Computed values

## Cu2Cd Laves phase in No. 194, Cd-site Ag (Ag_{Cd}), with 25% silver
DFT (PBE) results
density of states N(E) averaged over approximately EF ± 0.4 eV: 0.361 states/eV per atom

## monoclinic Ca1 In1 Pd2 Sr1 in No. 9
r2SCAN meta-GGA results
density of states N(E) averaged over approximately EF ± 0.4 eV: 0.417 states/eV per atom
energy of mixing ΔE_mix (reference states: Sr2Pd2In and Ca2Pd2In, both in space group C2/c): 7.608 meV per atom

## cubic Ge1 Sn7 in No. 215
DFT-LDA results
density of states N(E) averaged over approximately EF ± 0.4 eV: 0.067 states/eV per atom
Voigt–Reuss–Hill shear modulus: 28.80 GPa
Hill-averaged Young's modulus: 71.89 GPa
mixing energy relative to Sn and Ge in the Fd-3m structure: 24.76 meV per atom
polycrystalline Poisson's ratio ν (Hill average): 0.248
empirically estimated Vickers hardness: 4.348 GPa

## B2 IrAl in No. 221, neutral Al on the Ir site (Al_{Ir}), periodic cell with 64 atoms
r2SCAN meta-GGA results
remark: doubtful
density of states N(E) averaged over approximately EF ± 0.4 eV: 0.227 states/eV per atom

## orthorhombic Mo1 S8 V2 W1 in No. 25, neutral Mo on the vanadium site (Mo_{V}) (site 2 of 2), periodic cell with 24 atoms
optB88-vdW results
remark: doubtful
density of states N(E) averaged over approximately EF ± 0.4 eV: 0.381 states/eV per atom

## AgCuIn4 in I422, neutral Cu-on-In antisite, 24-atom cell
r2SCAN meta-GGA results
density of states N(E) averaged over approximately EF ± 0.4 eV: 0.384 states/eV per atom

## cubic C3 Ge1 Si4 in No. 215, Ge-site N (N_{Ge}), with 25% nitrogen
DFT (PBE) results
density of states N(E) averaged over approximately EF ± 0.4 eV: 0.049 states/eV per atom

## tetragonal Ni1 Pt1 Si2 in No. 99, neutral vacant Si site (Va_{Si}) (next to 2 Ni, 4 Pt and 4 Si), periodic cell with 32 atoms
DFT (PBEsol) results
density of states N(E) averaged over approximately EF ± 0.4 eV: 0.191 states/eV per atom

## monoclinic Pb3 Si1 Sn4 in No. 8
DFT (PBEsol) results
density of states N(E) averaged over approximately EF ± 0.4 eV: 0.188 states/eV per atom
energy of mixing ΔE_mix (reference states: SiSn and PbSn, both in space group Cm): 51.17 meV per atom

## trigonal S2 Se2 Ta1 W1 in No. 156, S-site As (As_{S}) (next to 3 W), 12.5% As-doped, under -2.4% (0001) epitaxial strain
DFT-LDA results
density of states N(E) averaged over approximately EF ± 0.4 eV: 0.505 states/eV per atom

## HfZrTi2N2 in Cmmm
r2SCAN meta-GGA results
density of states N(E) averaged over approximately EF ± 0.4 eV: 0.468 states/eV per atom

## alpha-MoSi2 in I4/mmm
DFT-LDA results
density of states N(E) averaged over approximately EF ± 0.4 eV: 0.132 states/eV per atom